Simulation summary

[r2SCAN] amorphous In-Ga-Zn-O (In:Ga:Zn = 1:2:1), O atom (bonded to 2 Ga and 1 Zn at 1.85 to 1.96 Å), defect-free quenched configuration #3 (remark: such values missed their lab check; a learned potential made the glass): ¹⁷O quadrupole coupling C_Q (eQV_zz/h) = 6.13 MHz, EFG asymmetry parameter η = 0.56
[r2SCAN on r2SCAN+rVV10 geometries] bare Mo(110), C atom (bonded to 3 F and C) of intact adsorbed CF3COOH, coverage 0.89 per nm²: net Bader charge of the carbon atom in the ground state = 1.83 e, Bader charge on core-ionised C, counting the hole's positive charge = 0.85 e, screening electrons gained by the adsorbate with the core hole (Bader count, which overstates charge transfer) = 0.51
[rev-vdW-DF2//r2SCAN+rVV10] Ir(111) with a terrace F coverage of 3.9 nm⁻², etch step *IrF + *F → IrF2(g) (the Ir is an adatom, and takes F from the terrace), A = 1.02 nm² per surface cell (remark: not checked against measurements; the product is barely a minimum): reaction energy to the adsorbed products, before desorption = 0.64 eV
[r2SCAN + Boltzmann transport with a constant relaxation time] Mg2Ir5B2As in P4/mbm, r2SCAN structure (remark: this method missed its lab check on Hall coefficients for a constant mean free path; may not be converged; so anisotropic that a polycrystal's value can lie far from the mean): low-field Hall coefficient R_0 for H ∥ a at T = 295 K = 0.996 ×10⁻¹⁰ m³/C, low-field ordinary R_H (295 K, H ∥ c) = -5.78 ×10⁻¹⁰ m³/C, direction-averaged ordinary low-field Hall coefficient R_H at 295 K (negative for electrons) = -1.26 ×10⁻¹⁰ m³/C
[transition-state theory on r2SCAN+rVV10] amorphous HfO2 with 6.7 OH per nm², reaction C6H5S* + H2O → PhSH + OH* at a full inhibitor layer of benzenethiol (bound by PhSH + OH* → C6H5S* + H2O; 4.2 per nm²), 1.19 nm² cell, gas at 10 Pa (remark: this method missed its lab check on layers' densities and losses; a higher saddle may lie on the way; an unconfirmed saddle; one patch of a glass that a learned potential made; the top comes before the co-reactant splits; with estimated vibrations): Arrhenius activation energy referenced to the adsorbed state at 250 °C = 1.33 eV, lg(A/s⁻¹) for the forward reaction of the adsorbed reactant, T = 250 °C = 15.3, base-10 logarithm of the unimolecular rate constant from the adsorbed state in s⁻¹ at 250 °C = 2.5, common logarithm of the rate coefficient for the reverse process (per second) at 250 °C = 4.4, log10 of the reaction probability at 250 °C = -4.3
[transition-state theory on optB88-vdW//r2SCAN+rVV10] W(110) (clean surface), reaction C2H3O2* → C2H3O* + O* at a full inhibitor layer of acetic acid (bound by AcOH → C2H3O2* + ½ H2; 7.4 per nm²), slab cell with a surface area of 1.48 nm² (remark: r2SCAN+rVV10 missed its lab check on layers' densities and losses; faster ways of decomposing weren't searched; the loss may only thin the layer; the product can fall back, so it assumes a further step that takes 1 s; the products may lie far above their lowest places): log10 of the net rate per site in s⁻¹ at 150 °C, ignoring competing reactions = -23.3, log10 of the net rate per site in s⁻¹ at 250 °C, ignoring competing reactions = -18.8, log10 of the net rate per site in s⁻¹ at 350 °C, ignoring competing reactions = -15.8, log10 of the net rate per site in s⁻¹ at 450 °C, ignoring competing reactions = -13.6
[PBEsol] wurtzite AlN with Sc on 41.7% of the cation sites, (0001) film at -1% biaxial strain, one quasi-random Al28Sc20N48 cell, uniform polarization reversal through the layered hexagonal structure (remark: the same calculation in r2SCAN+rVV10 missed its lab check; real films switch at far lower fields): forward-switching intrinsic E_c, from the steepest gradient of the energy–polarization path = 18.1 MV/cm, backward intrinsic coercive field (maximum-slope estimate from the switching path) = 18.3 MV/cm
[B2GP-PLYP-D3(BJ)//ωB97X-D3(BJ)] gaseous SnMe3(CH2SiMe3), name: trimethyl(trimethylsilylmethyl)tin (remark: not checked against measurements): IP_vert = 9.02 eV, adiabatic ionization energy = 8.24 eV
[r2SCAN+rVV10] free-standing (001) slab of monoclinic (P21/c) HfO₂ with 6 cation layers, 2×1 cell, bare, doped with 2 Gd for Hf and 1 O vacancy per 53 Å² cell, dopants in the middle layers (remark: not checked against measurements; the doped film is only metastable): average effective coordination number of Gd = 6.25, average length of the bonds formed by gadolinium = 2.282 Å, average atoms-in-molecules (AIM) charge on gadolinium = 2.12 e, minimum distance between gadolinium atoms = 5.98 Å, minimum distance between Gd and the oxygen vacancy = 2.01 Å, avg. bond-vector change (far from dopants) = 0.09 Å
[r2SCAN-D4//ωB97X-D3(BJ)] gaseous Mo(CO)2(PH3), name: dicarbonyl(phosphine)molybdenum (remark: not checked against measurements; a ground state's spin is unsure): adiabatic ionization energy = 7.19 eV
[rev-vdW-DF2//r2SCAN+rVV10] gaseous GaF(C2H5)2 (remark: only r2SCAN+rVV10 has a lab check's verdict): ΔE_dimerization per dimer (negative if bound) = -1.52 eV
[PBEsol] Zn-substituted SrTiO₃ perovskite (1 Zn replacing Ti, 1 O vacancy, 8-f.u. cell), minimum-energy configuration among those sampled, fully optimized, P1 symmetry, a ≤ b ≤ c in pseudocubic notation, monodomain, clamped-cell response at 0 K (remark: the same calculation in r2SCAN+rVV10 missed its lab check; a very soft mode makes the permittivity uncertain along one axis; functionals disagree over twofold along one direction; the cell is polar, so this may be a frozen ferroelectric's response; omits the quantum motion that keeps real SrTiO3 non-polar): Tr(ε_static)/3 = 560, zero-frequency relative permittivity along a = 254, static permittivity ε_b = 200, static ε_r along c = 1230
[r2SCAN-D4//PBE0-D3(BJ)] gas-phase reaction CH3CH2NHCH3 → CH3NH2 + C2H4 (remark: not checked against measurements): reaction enthalpy at 298 K = 85.8 kJ/mol
[r2SCAN+rVV10 with PBEsol's Born charges and ε∞] rutile TiO₂ with 2 N_O + 1 V_O per 16 f.u., lowest-energy ordering found, stress-free Cm structure, ideal rutile setting with a ≤ b, clamped single-domain response at 0 K (remark: this method missed its lab check; the cell is polar, so this may be a frozen ferroelectric's response; undoped rutile TiO2 comes out much too soft): Tr(ε_static)/3 = 226, zero-frequency relative permittivity along a = 129, static permittivity ε_b = 129, static ε_r along c = 421
[r2SCAN + T-matrix and Boltzmann transport] zinc-blende AlAs in F-43m, C on Al's site, neutral, 1 unpaired electron (remark: this method missed its lab check; leaves out scattering by the defect's spin or reorientation; the change in the bonds probably reaches beyond the atoms calculated): lattice thermal conductivity at 300 K for a defect concentration of 1 × 10¹⁷ cm⁻³ = 100 W/m·K, lattice thermal conductivity (LTC) with 1 × 10^18 defects/cm^3 at T = 300 K = 99.2 W/m·K, κ_L at 300 K with 1 × 10¹⁹ defects/cm³ = 89.4 W/m·K, lattice thermal conductivity (LTC) with 1 × 10^20 defects/cm^3 at T = 300 K = 52.4 W/m·K, lattice part of the thermal conductivity at 300 K with 1 × 10²¹ defects per cm³ = 19.1 W/m·K
[ωB97M-V/SMD//B3LYP-D4 with no outer waters] aqueous conversion of [CuF(OH)(H2O)3] (square pyramidal, doublet) to [CuF(OH)(H2O)2] (square planar, doublet), reaction balanced with liquid water (remark: not checked against measurements): ΔG° at 25 °C = 0.0 kJ/mol
[DD-RSH-CAM] tetragonal perovskite BaTiO₃, substitutional iron impurity at the titanium site (Fe_Ti) (remark: the perfect host is probably unstable at 0 K; this method missed its lab check): most positive stable charge state = 2 e, lowest value of q among the stable charge states = -2 e
[r2SCAN] amorphous In-Ga-Zn-O (In:Ga:Zn = 3:1:1), O atom (bonded to 2 In and 1 Ga; 2.62 Å from the defect) at an O vacancy (charge +2; the missing O was bonded to 1 In and 2 Ga; nearest metals Ga at 2.0 Å, In at 2.1 Å, Ga at 2.3 Å, Zn at 2.7 Å and In at 3.4 Å) (remark: not checked against measurements; a learned potential made the glass; without the cell's charged background, about 0.2 eV higher per unit of positive charge; with the core hole its sign may differ): O 1s XPS binding energy shift (initial-state approximation) referenced to the mean of all O sites in the defect-free film = -0.09 eV, initial-state oxygen 1s core-electron binding energy minus that of the same atom without the defect = 0.32 eV
[r2SCAN] Cu in Fm3̄m, Mo_Cu-H_i pair, cell with 108 lattice sites, defect–defect distance 4.04 Å, 1 bridging host atom, H 6-fold coordinated to Cu: shortest H-Cu interatomic distance = 1.81 Å
[transition-state theory on r2SCAN+rVV10] clean GaN(000-1)-2×2 with Ga adatoms, reaction SiH4(g) → SiH3* + H* (dissociative adsorption; SiH3 goes to the Ga adatom and H to the N rest atom) at an adatom and the nearest rest atom (bare Ga and bare N), 1.05 nm² cell (remark: this method missed its lab check on barriers; a lower path may exist): log10(rate/s⁻¹) per free site from the gas at 1 Torr, 700 °C = 4.5, log10(rate/s⁻¹) per free site from the gas at 1 Torr, 900 °C = 4.3, log10(rate/s⁻¹) per free site from the gas at 1 Torr, 1100 °C = 4.3, log10 of the rate constant in s⁻¹ from the adsorbed state at 700 °C = 11.6, log10 of the rate constant in s⁻¹ from the adsorbed state at 900 °C = 11.7, log10 of the rate constant in s⁻¹ from the adsorbed state at 1100 °C = 11.8
[r2SCAN+rVV10] P21/c monoclinic phase of ZrO₂ with Ba dopants at 3.12% of cation sites and charge-neutralizing O vacancies at 1.56% of sites, epitaxially strained to the (111) plane of the polar phase at +3% biaxial strain, in its own lowest-energy orientation, single Zr₃₁BaO₆₃ SQS: effective coordination number of barium = 6.2, average first-shell bond length of Ba = 2.586 Å, effective coordination number of zirconium = 6.6, average first-shell bond length of Zr = 2.142 Å, effective coordination number of oxygen = 3.3, average first-shell bond length of O = 2.142 Å
[ωB97M-V/SMD//B3LYP-D4] second transition state in the aqueous oxidation of the Si-H bond of Si(GeH3)2(SiH3)-H (a cluster model of SiGe) by H2O2, 3 further explicit waters, etchant at 1 mol/L, multistep oxidation; at this point: H-O forms, Si-H breaks and O-O breaks: Si-H WBO (bond to leaving group) = 0.70, IAO-derived charge of the silicon center = 0.41 e, intrinsic atomic orbital (IAO) charge of the departing hydrogen = -0.10 e
[ωB97M-V//r2SCAN+rVV10] BCl3 adsorbed on Si0.5Ge0.5(100)-(2×1), with one Cl on each dimer atom, coverage 0.82 per nm², intact (remark: not checked against measurements; one random arrangement of the alloy): E_slab+ads − E_slab − E_ads,free = -0.29 eV
[PBE0-D3(BJ)/SMD//B3LYP-D4 with 12 explicit outer waters] the aqueous equilibrium [Sc(H2O)7]³⁺ + HO2⁻ ⇌ [Sc(HO2)(H2O)5]²⁺ + 2 H2O, ligand, in any protonation state: peroxide (remark: the same calculation in ωB97M-V/SMD missed its lab check; the method's mean absolute error on like measurements is 2.2 log units): log₁₀ K_bind (25 °C) = 10.8